First-principles data

- orthorhombic intermetallic Al₂Ti (Cmmm, No. 65), r2SCAN structure, axes a < c < b: HSE06 + Boltzmann transport with a constant relaxation time (remark: the same calculation in r2SCAN missed its lab check on Hall coefficients for a constant mean free path) initial slope dρ_H/dB of the ordinary Hall resistivity for B ∥ a at 295 K (negative if electron-like) -3.41 ×10⁻¹⁰ m³/C, ordinary low-field Hall coefficient RH for B ∥ b at 295 K (negative for electrons) 0.766 ×10⁻¹⁰ m³/C, initial slope dρ_H/dB of the ordinary Hall resistivity at 295 K for B ∥ c (negative if electron-like) 1.45 ×10⁻¹⁰ m³/C, directional mean of the ordinary Hall coefficient for ωcτ ≪ 1 at 295 K (RH < 0 for electrons) -0.398 ×10⁻¹⁰ m³/C
- B2 LuAu (Pm-3m), r2SCAN structure: r2SCAN + Boltzmann transport with a constant relaxation time (remark: this method missed its lab check on Hall coefficients for a constant mean free path) ordinary Hall coefficient for ωcτ ≪ 1 at 295 K (RH < 0 for electrons) 0.797 ×10⁻¹⁰ m³/C
- orthorhombic intermetallic ZrPd (Cmcm, No. 63), r2SCAN structure, axes a < c < b: HSE06 + Boltzmann transport with a constant mean free path (remark: the same calculation in r2SCAN missed its lab check; the lattice has imaginary phonons at 295 K in one or more functionals) initial slope dρ_H/dB of the ordinary Hall resistivity for B ∥ a at 295 K (negative if electron-like) -4.17 ×10⁻¹⁰ m³/C, ordinary low-field Hall coefficient RH for B ∥ b at 295 K (negative for electrons) 0.821 ×10⁻¹⁰ m³/C, initial slope dρ_H/dB of the ordinary Hall resistivity at 295 K for B ∥ c (negative if electron-like) -4.08 ×10⁻¹⁰ m³/C, directional mean of the ordinary Hall coefficient for ωcτ ≪ 1 at 295 K (RH < 0 for electrons) -2.48 ×10⁻¹⁰ m³/C
- SrCdGe (Pnma), r2SCAN structure, axes b < a < c: r2SCAN with spin–orbit coupling + Boltzmann transport with a constant relaxation time (remark: the same calculation in r2SCAN missed its lab check on Hall coefficients for a constant mean free path; its Fermi surface is small, so slight doping could change this greatly; the mean Hall coefficient's sign depends on the scattering that is assumed) initial slope dρ_H/dB of the ordinary Hall resistivity for B ∥ a at 295 K (negative if electron-like) -98.0 ×10⁻¹⁰ m³/C, ordinary low-field Hall coefficient RH for B ∥ b at 295 K (negative for electrons) -18.9 ×10⁻¹⁰ m³/C, initial slope dρ_H/dB of the ordinary Hall resistivity at 295 K for B ∥ c (negative if electron-like) -2.85 ×10⁻¹⁰ m³/C, directional mean of the ordinary Hall coefficient for ωcτ ≪ 1 at 295 K (RH < 0 for electrons) -39.9 ×10⁻¹⁰ m³/C
- tetragonal yttrium copper phosphide YCuP₂ (P4/nmm, No. 129), r2SCAN structure: LAK + Boltzmann transport with a constant mean free path (remark: the same calculation in r2SCAN missed its lab check; the mean Hall coefficient's sign depends on the scattering that is assumed; so anisotropic that a polycrystal's value can lie far from the mean; numerically unsure, as it hardly conducts in one direction) initial slope dρ_H/dB of the ordinary Hall resistivity for B ∥ a at 295 K (negative if electron-like) 1.29 ×10⁻¹⁰ m³/C, initial slope dρ_H/dB of the ordinary Hall resistivity at 295 K for B ∥ c (negative if electron-like) 2.08 ×10⁻¹⁰ m³/C, directional mean of the ordinary Hall coefficient for ωcτ ≪ 1 at 295 K (RH < 0 for electrons) 1.55 ×10⁻¹⁰ m³/C
- rhombohedral intermetallic Hf₂Be₁₇ (R3̄m, No. 166), r2SCAN structure: HSE06 + Boltzmann transport with a constant mean free path (remark: the same calculation in r2SCAN missed its lab check) initial slope dρ_H/dB of the ordinary Hall resistivity for B ∥ a at 295 K (negative if electron-like) 3.29 ×10⁻¹⁰ m³/C, initial slope dρ_H/dB of the ordinary Hall resistivity at 295 K for B ∥ c (negative if electron-like) 1.95 ×10⁻¹⁰ m³/C, directional mean of the ordinary Hall coefficient for ωcτ ≪ 1 at 295 K (RH < 0 for electrons) 2.84 ×10⁻¹⁰ m³/C
- filled β-Mn-type Mo₃NNi₂, r2SCAN structure: r2SCAN + Boltzmann transport with a constant relaxation time (remark: this method missed its lab check on Hall coefficients for a constant mean free path; may not be converged) ordinary Hall coefficient for ωcτ ≪ 1 at 295 K (RH < 0 for electrons) 1.70 ×10⁻¹⁰ m³/C
- ScRuSi (P-62m), r2SCAN structure: HSE06 + Boltzmann transport with a constant relaxation time (remark: the same calculation in r2SCAN missed its lab check on Hall coefficients for a constant mean free path; the mean Hall coefficient's sign depends on the scattering that is assumed; so anisotropic that a polycrystal's value can lie far from the mean; numerically unsure, as it hardly conducts in one direction) initial slope dρ_H/dB of the ordinary Hall resistivity for B ∥ a at 295 K (negative if electron-like) 6.16 ×10⁻¹⁰ m³/C, initial slope dρ_H/dB of the ordinary Hall resistivity at 295 K for B ∥ c (negative if electron-like) 35.3 ×10⁻¹⁰ m³/C, directional mean of the ordinary Hall coefficient for ωcτ ≪ 1 at 295 K (RH < 0 for electrons) 15.9 ×10⁻¹⁰ m³/C
- rocksalt LaS, r2SCAN structure: HSE06 + Boltzmann transport with a constant mean free path (remark: the same calculation in r2SCAN missed its lab check; without dispersion, so weakly bound layers or chains may lie too far apart) ordinary Hall coefficient for ωcτ ≪ 1 at 295 K (RH < 0 for electrons) -2.77 ×10⁻¹⁰ m³/C
- orthorhombic calcium nickel germanide Ca₄Ni₄Ge₃ (Cmcm, No. 63), r2SCAN structure, axes a < b < c: PBEsol + Boltzmann transport with a constant relaxation time (remark: the same calculation in r2SCAN missed its lab check on Hall coefficients for a constant mean free path; so anisotropic that a polycrystal's value can lie far from the mean) initial slope dρ_H/dB of the ordinary Hall resistivity for B ∥ a at 295 K (negative if electron-like) -12.8 ×10⁻¹⁰ m³/C, ordinary low-field Hall coefficient RH for B ∥ b at 295 K (negative for electrons) 1.56 ×10⁻¹⁰ m³/C, initial slope dρ_H/dB of the ordinary Hall resistivity at 295 K for B ∥ c (negative if electron-like) 1.04 ×10⁻¹⁰ m³/C, directional mean of the ordinary Hall coefficient for ωcτ ≪ 1 at 295 K (RH < 0 for electrons) -3.40 ×10⁻¹⁰ m³/C
- orthorhombic nickel silicide Ni₂Si (Pnma, No. 62), axes b < a < c: r2SCAN + Boltzmann transport with electron-phonon scattering (remark: this method missed its lab check on Hall coefficients for a constant mean free path) initial slope dρ_H/dB of the ordinary Hall resistivity for B ∥ a at 295 K (negative if electron-like) 0.313 ×10⁻¹⁰ m³/C, ordinary low-field Hall coefficient RH for B ∥ b at 295 K (negative for electrons) -2.03 ×10⁻¹⁰ m³/C, initial slope dρ_H/dB of the ordinary Hall resistivity at 295 K for B ∥ c (negative if electron-like) 2.95 ×10⁻¹⁰ m³/C, directional mean of the ordinary Hall coefficient for ωcτ ≪ 1 at 295 K (RH < 0 for electrons) 0.409 ×10⁻¹⁰ m³/C, lattice-scattering-limited Hall mobility at 295 K based on averages over directions 2.3 cm²/Vs
- orthorhombic lithium strontium germanide LiSr₂Ge₃ (Fmmm, No. 69), r2SCAN structure, axes a < b < c: r2SCAN + Boltzmann transport with a constant relaxation time (remark: this method missed its lab check on Hall coefficients for a constant mean free path; the mean Hall coefficient's sign depends on the scattering that is assumed; so anisotropic that a polycrystal's value can lie far from the mean) initial slope dρ_H/dB of the ordinary Hall resistivity for B ∥ a at 295 K (negative if electron-like) -3.96 ×10⁻¹⁰ m³/C, ordinary low-field Hall coefficient RH for B ∥ b at 295 K (negative for electrons) -19.3 ×10⁻¹⁰ m³/C, initial slope dρ_H/dB of the ordinary Hall resistivity at 295 K for B ∥ c (negative if electron-like) 59.3 ×10⁻¹⁰ m³/C, directional mean of the ordinary Hall coefficient for ωcτ ≪ 1 at 295 K (RH < 0 for electrons) 12.0 ×10⁻¹⁰ m³/C
- tetragonal intermetallic MgHg₂ (I4/mmm, No. 139), r2SCAN structure: LAK + Boltzmann transport with a constant relaxation time (remark: the same calculation in r2SCAN missed its lab check on Hall coefficients for a constant mean free path; a component's sign depends on the scattering that is assumed) initial slope dρ_H/dB of the ordinary Hall resistivity for B ∥ a at 295 K (negative if electron-like) -1.44 ×10⁻¹⁰ m³/C, initial slope dρ_H/dB of the ordinary Hall resistivity at 295 K for B ∥ c (negative if electron-like) -2.39 ×10⁻¹⁰ m³/C, directional mean of the ordinary Hall coefficient for ωcτ ≪ 1 at 295 K (RH < 0 for electrons) -1.76 ×10⁻¹⁰ m³/C
- T′-La2PdO4 (I4/mmm), r2SCAN structure: r2SCAN + Boltzmann transport with a constant mean free path (remark: this method missed its lab check; it has a gap, or nearly one, in some functional, so may be no metal; the mean Hall coefficient's sign depends on the scattering that is assumed; may not be converged; so anisotropic that a polycrystal's value can lie far from the mean; numerically unsure, as it hardly conducts in one direction) initial slope dρ_H/dB of the ordinary Hall resistivity for B ∥ a at 295 K (negative if electron-like) 39.0 ×10⁻¹⁰ m³/C, initial slope dρ_H/dB of the ordinary Hall resistivity at 295 K for B ∥ c (negative if electron-like) 3.49 ×10⁻¹⁰ m³/C, directional mean of the ordinary Hall coefficient for ωcτ ≪ 1 at 295 K (RH < 0 for electrons) 27.2 ×10⁻¹⁰ m³/C
- tetragonal lanthanum ruthenium silicide LaRuSi₃ (I4mm, No. 107), r2SCAN structure: r2SCAN with spin–orbit coupling + Boltzmann transport with a constant relaxation time (remark: the same calculation in r2SCAN missed its lab check on Hall coefficients for a constant mean free path) initial slope dρ_H/dB of the ordinary Hall resistivity for B ∥ a at 295 K (negative if electron-like) 1.20 ×10⁻¹⁰ m³/C, initial slope dρ_H/dB of the ordinary Hall resistivity at 295 K for B ∥ c (negative if electron-like) 1.69 ×10⁻¹⁰ m³/C, directional mean of the ordinary Hall coefficient for ωcτ ≪ 1 at 295 K (RH < 0 for electrons) 1.36 ×10⁻¹⁰ m³/C
- NaTl-type LiZn, r2SCAN structure: PBEsol + Boltzmann transport with a constant mean free path (remark: the same calculation in r2SCAN missed its lab check) ordinary Hall coefficient for ωcτ ≪ 1 at 295 K (RH < 0 for electrons) 0.505 ×10⁻¹⁰ m³/C